DFT results

With PBE0, we obtain for Ca1 N4 Si2 Sr1 (No. 4) a bandgap calculated with the PBE0 hybrid functional of 5.64 eV.
With r²SCAN+U, we obtain for Br4 Fe1 Rb2 (No. 2) an E_f of -1.52 eV/atom.
With a study of an altermagnet's splitting in HSE06 (with r²SCAN+U's k-mesh correction), we obtain for Cr1 O3 Th1 (No. 62) (remark: from a coarse k-mesh) an average altermagnetic splitting ⟨ΔE⟩ from HSE06 of 0.009 eV.
Calculations on As1 Li1 Os1 (No. 129) with r2SCAN meta-GGA yield a net magnetic moment μ of 0.00 μ_B/atom.
With r2SCAN meta-GGA, we obtain for La1 Ni1 (No. 225) a volume of 24.2 Å3/atom.
With r2SCAN meta-GGA, we obtain for Co1 Li1 O2 (No. 2) a ρ_calc of 5.14 g/cm³, an energy above the convex hull of competing phases of 86 meV/atom and a cohesive energy of 4.66 eV/atom. In the lab, Co1 Li1 O2 (layered, R-3m) shows a density of 5.1 g/cm³ (theoretical density).
With r²SCAN+D4, we obtain for Cl2 H2 O5 (No. 1) a net magnetic moment μ of 0.00 μ_B/atom.
Calculations on P3 Ru1 (No. 2) with HSE06 hybrid DFT yield a volume of 15.0 Å3/atom.